DyCuGe in P63mc by DFT (r2SCAN) => occupation n_5d per Dy atom 2.2, occupied Dy 5d band centre relative to E_F -3.02 eV, occupation n_3d per Cu atom 9.7, occupied Cu 3d band centre relative to E_F -3.64 eV, occupation n_4s per Ge atom 1.4, occupied Ge 4s band centre relative to E_F -9.19 eV
silver bismuth platinum oxide (AgBi₂PtO₆) in #146 by DFT (r2SCAN) => occupation n_5d per Pt atom 7.5, occupied Pt 5d band centre relative to E_F -4.50 eV, occupation n_2p per O atom 4.9, occupied O 2p band centre relative to E_F -3.91 eV
dysprosium copper tungsten oxide (DyCuW₂O₈) in #2 by DFT (r2SCAN) => occupation n_2p per O atom 4.8, normalized first moment of the occupied O 2p projected density of states about the VBM -4.89 eV
K₂ZrGe₂O₇ in #15 by DFT (r2SCAN) => occupation n_3p per K atom 6.0, normalized first moment of the occupied K 3p projected density of states about the VBM -11.28 eV, occupation n_4d per Zr atom 1.7, normalized first moment of the occupied Zr 4d projected density of states about the VBM -2.71 eV, occupation n_4s per Ge atom 0.5, normalized first moment of the occupied Ge 4s projected density of states about the VBM -6.61 eV
intermetallic Ag₃Au₂Zn₄ in #12 by DFT (r2SCAN) => occupation n_4d per Ag atom 9.9, occupied Ag 4d band centre relative to E_F -5.23 eV, occupation n_5d per Au atom 9.8, occupied Au 5d band centre relative to E_F -5.04 eV, occupation n_3d per Zn atom 10, occupied Zn 3d band centre relative to E_F -7.82 eV
intermetallic Zr₂TiGa₂ in #127 by DFT (r2SCAN) => occupation n_4p per Ga atom 2.5, occupied Ga 4p band centre relative to E_F -2.08 eV
C₁₁H₁₀BrF₃N₂O₃S in #2 by r2SCAN+rVV10 => occupation n_2p per F atom 5.1, normalized first moment of the occupied F 2p projected density of states about the VBM -5.63 eV
In₅As₃S₃ in #25 by r2SCAN+rVV10 => occupation n_5s per In atom 1.0, normalized first moment of the occupied In 5s projected density of states about the VBM -6.11 eV, occupation n_5p per In atom 1.6, occupation n_4s per As atom 1.5, normalized first moment of the occupied As 4s projected density of states about the VBM -10.65 eV, occupation n_4p per As atom 3.8